Computed values

α-cristobalite SiO₂(101) with single silanols (one OH per surface Si) at 4.9 per nm², reaction O-Hf(C5H5)(NMe2)2* + H2O + H2O → O-Hf(C5H5)(NMe2)(OH)* + HNMe2 + H2O (co-reactant's ligand exchange; following O-H* + HfCp(NMe2)3 → O-Hf(C5H5)(NMe2)2* + HNMe2; the grafted Hf is bonded to one O of the surface), periodic surface cell, 1.63 nm²; HSE06-D3(BJ)//r2SCAN+rVV10 (remark: not checked against measurements); co-adsorption energy of both molecules before reaction, negative if bound -0.48 eV; net reaction energy including product desorption, from separated reactants to separated products -0.51 eV; best-site reaction energy including product desorption, from separated reactants to separated products (best of the sites found) -0.60 eV; product-complex energy relative to the separated reactants (products adsorbed, not yet desorbed) -1.32 eV; combined desorption energy of both gas-phase products 0.81 eV
Si₃N₄ (amorphous, surface NH₂: 4.3 nm⁻², surface NH: 4.3 nm⁻²), etch step (*N)3Si(NH2) + HF(g) + H2O(g) → (*N)2SiF(NH2) + *NH + H2O(g) (HF breaking the Si-N back bond, with H2O as the proton's relay), Si site, reactant r(Si-N) = 1.73, 1.73, 1.79, 1.79 Å, rupture of the 1.79 Å bond, A_cell = 1.16 nm²; rev-vdW-DF2//r2SCAN+rVV10 (remark: not checked against measurements; one patch of a glass that a learned potential made; one site of one small amorphous model; the surface is metastable, as it has a lower form); co-adsorption energy of the two reactant molecules (negative if bound) -1.68 eV; ΔE on going from isolated reactants to isolated products at the preferred site among those tested -1.90 eV
Si(111) surface with each topmost Si atom bonded to one H atom, etch step (*Si)GeBr3 + HF(g) + H2O(g) → *SiH + GeBr3F(g) + H2O(g) (HF breaking the last Ge-Si back bond, with H2O as the proton's relay), supercell cross-section 1.15 nm²; rev-vdW-DF2//r2SCAN+rVV10 (remark: not checked against measurements); co-adsorption energy of the two reactant molecules (negative if bound) -0.80 eV; reaction energy ΔEr (free reactants → free products) 0.43 eV; adsorbed product complex energy with respect to the isolated reactants -0.10 eV; desorption energy E_des of both gas-phase products 0.53 eV
hydroxylated m-HfO₂(-111) with terminal and bridging OH coverages of 2.3 and 2.3 nm⁻², respectively, etch step *Hf + *OH + HCl(g) + H2O(g) → *Hf-Cl + H2O(g) + H2O(g) (HCl turning OH into H2O, with H2O as the proton's relay), 1.31 nm^2 surface supercell; rev-vdW-DF2//r2SCAN+rVV10 (remark: not checked against measurements); co-adsorption energy of both molecules before reaction (negative if bound) -1.26 eV; reaction energy ΔE = E(separated products) − E(separated reactants) -0.10 eV; energy of the separated products relative to the separated reactants, at the most favourable site found -0.41 eV; final-state energy before desorption, relative to the separated reactants -2.44 eV